## SrTaF7 (Cmcm, No. 63)
HSE06 results
computed band gap: 7.25 eV

## chalcopyrite lithium indium telluride (I-42d, No. 122)
HSEsol results
computed band gap: 2.31 eV
observed: band gap 1.5 eV (tetragonal, direct)

## Sr2RuH5 (P4/mmm, No. 123)
HSE06 results
computed band gap: 0.00 eV

## Ca2RuH6 (Fm-3m, No. 225)
PBE results
computed band gap: 2.41 eV

## NiCoF6 (R-3, No. 148)
r2SCAN+U results
computed band gap: 1.68 eV

## CrPt3Zn2 (P4/mmm)
PBE results
computed band gap: 0.00 eV

## lithium lanthanum orthosilicate (LiLaSiO4) (I-4, No. 82)
HSE06 results
computed band gap: 6.74 eV

## BaBiAuTe3 (Cmcm)
r2SCAN+rVV10 results
computed band gap: 0.91 eV

## BaSi3O7 (C2, No. 5)
HSE06 results
computed band gap: 6.18 eV

## LiZrPtGa (F-43m)
HSE06 results
computed band gap: 1.80 eV

## LaAuO3 (Pbcm)
an optimally tuned hybrid with spin-orbit coupling results
computed band gap: 3.76 eV

## LiZnInP2 (P-4m2, No. 115)
HSE06 results
computed band gap: 1.73 eV

## MnFeGaS4 (I-4, No. 82)
HSE06 results
computed band gap: 1.87 eV

## FeRhSb5Se (P1)
HSE06 results
computed band gap: 0.55 eV

## Th3Ti2N6 (I4/mmm, No. 139)
r²SCAN results
computed band gap: 0.00 eV

## YNiAlSi (Cmc21, No. 36)
r²SCAN results
computed band gap: 0.00 eV